{"formula": "Fm-3m SrO(100) deposited on Fd-3m MgIn₂S₄(100), fit 2", "xc": "r2SCAN+rVV10", "work of separation [J/m²]": 0.368, "shortest distance across [Å]": 2.07, "interface dipole [eV]": -1.90}
{"formula": "Fm-3m NaCl(100) deposited on Pnma YCuS₂(100)", "xc": "r2SCAN+rVV10", "work of separation [J/m²]": 0.422, "shortest distance across [Å]": 2.62, "interface dipole [eV]": -1.38}
{"formula": "Pnma SrZrO₃(001) deposited on Amm2 KNbO₃(010), fit 3", "xc": "r2SCAN+rVV10", "work of separation [J/m²]": 2.82, "shortest distance across [Å]": 2.01, "interface dipole [eV]": -0.0343}
{"formula": "Fm-3m Au(100) on Fm-3m TaC(100)", "xc": "r2SCAN+rVV10", "work of separation [J/m²]": 1.87, "shortest distance across [Å]": 2.29, "contact potential [eV]": 1.49}
{"formula": "Fm-3m LiCl(100) deposited on P4₂/nmc HfO₂(001)", "xc": "r2SCAN+rVV10", "work of separation [J/m²]": 1.09, "shortest distance across [Å]": 1.90, "interface dipole [eV]": -0.921}
{"formula": "Fm-3m Al(111) deposited on F-43m ZnTe(110)", "xc": "r2SCAN+rVV10", "remark": "this method failed a lab check: work of separation", "work of separation [J/m²]": 0.477}
{"formula": "Im-3m W(110) on 4H SiC(10-10)", "xc": "r2SCAN+rVV10", "remark": "this method failed a lab check: work of separation", "work of separation [J/m²]": 4.01}
{"formula": "Fm-3m CoSi₂(111) deposited on Im-3m Ta(110)", "xc": "r2SCAN+rVV10", "work of separation [J/m²]": 4.35, "shortest distance across [Å]": 2.45, "contact potential [eV]": 0.252}
{"formula": "Fm-3m RbF(100) deposited on P2₁/m Bi₂In₄S₉(100)", "xc": "r2SCAN+rVV10", "work of separation [J/m²]": 0.274, "shortest distance across [Å]": 2.16, "interface dipole [eV]": -3.03}
{"formula": "Cmcm TiSi2(010) on Fm-3m LiF(100)", "xc": "r2SCAN+rVV10", "remark": "this method failed a lab check: work of separation", "work of separation [J/m²]": 0.449}
{"formula": "I-42d CuAlSe₂(110) deposited on P-4m2 AlInP₂(100) [zincblende (110)]", "xc": "r2SCAN+rVV10", "work of separation [J/m²]": 1.65, "shortest distance across [Å]": 2.23, "interface dipole [eV]": 0.00661}
{"formula": "R-3m CdCl₂(0001) deposited on F-43m GaN(110), fit 4", "xc": "r2SCAN+rVV10", "work of separation [J/m²]": 0.297, "shortest distance across [Å]": 2.98, "interface dipole [eV]": -0.481}